Computed values

| Formula | Symmetry | System | Method | Remark | Mean in-plane normal stress in the tension-positive convention [GPa] |
|---|---|---|---|---|---|
| TaNO | C2/m | (001) biaxial strain, ε = +1.6% | r2SCAN meta-GGA | - | 7.622 |
| Ta$_2$NbAsO$_{10}$ | Amm2 | (001) biaxial strain, ε$_∥$ = +3%, ε$_⊥$ = 0 | GGA-PBE | - | 5.494 |
| Si$_2$GeO$_6$ | C222 | (100) biaxial strain, ε$_∥$ = +2.4%, ε$_⊥$ = 0 | GGA-PBEsol | - | 5.740 |
| Cu2CoSiS4 | I-42m | +0.8% biaxial strain in the (001) plane | GGA-PBEsol | doubtful | 0.892 |
| Fe$_2$Si$_3$ | P-4c2 | (001) biaxial strain, ε$_∥$ = +2.25%, ε$_⊥$ = 0 | GGA-PBEsol | - | 10.33 |
| PtPdSe$_4$ | P2$_1$/c | (001) biaxial strain, ε$_∥$ = +3%, ε$_⊥$ = 0 | rev-vdW-DF2 | - | 5.109 |
| Au2In6Sn | P-3m1 | -1.2% biaxial strain in the (0001) plane | r2SCAN meta-GGA | - | -1.176 |
| Y$_3$In$_5$N$_8$ | Cmm2 | (001) biaxial strain, ε$_∥$ = +2.4%, ε$_⊥$ = 0 | DFT-LDA | - | 9.499 |
| K4Li2AsP | Amm2 | -1.5% biaxial strain in the (001) plane | GGA-PBE | - | -0.554 |
| orthorhombic ZnGeN$_2$ | - | (001) biaxial strain, ε = -2.4% | GGA-PBE | - | -9.700 |
| Ni$_2$B | I4/mcm | (100) biaxial strain, ε = -1% | GGA-PBE | doubtful | -3.689 |
| ordered Hf$_{0.75}$Zr$_{0.25}$O$_2$ | Amm2 | (001) biaxial strain, ε = +1.5% | GGA-PBE | - | 7.987 |
| CuSe2O5 | C2/c | +1.5% biaxial strain in the (010) plane | r2SCAN+D3(BJ) | not the ground state | 0.639 |
| ordered HfGe$_{0.5}$Si$_{0.5}$O$_4$ | I-4 | (100) biaxial strain, ε = -2% | GGA-PBE | - | -7.773 |
| ordered SnSe$_{0.75}$S$_{0.25}$ | Pm-3m | (111) biaxial strain, ε = +1.2% | GGA-PBE | - | 0.914 |
| orthorhombic MgGeN2 | Pna21 | -1.5% biaxial strain in the (001) plane | GGA-PBEsol | - | -5.337 |
| Ta3NbN4O4 | Cm | -3% biaxial strain in the (100) plane | r2SCAN meta-GGA | - | -10.48 |
| R8 Ge | R-3 | -2.25% biaxial strain in the (11-20) plane, other dimensions held | Tersoff (force field) | doubtful | -2.183 |
| 4H-ZnS | - | (0001) biaxial strain, ε = -1.5% | revPBE+D3(BJ) | doubtful | -2.538 |
| Hf$_3$NbO$_8$ | P-4m2 | (001) biaxial strain, ε = -2% | GGA-PBE | - | -11.74 |
| BiSbTe$_2$ | P3m1 | (0001) biaxial strain, ε = -3.6% | PBE+D3 | - | -2.758 |
| YCd$_4$PO$_4$ | P4/mmm | (001) biaxial strain, ε$_∥$ = +2.4%, ε$_⊥$ = 0 | GGA-PBE | - | 4.793 |
| Ta$_2$Nb$_2$CN$_3$ | P-6m2 | (0001) biaxial strain, ε = -0.8% | GGA-PBE | - | -3.495 |
| In | I-43d | (001) biaxial strain, ε$_∥$ = -3%, ε$_⊥$ = 0 | r2SCAN meta-GGA | - | -3.134 |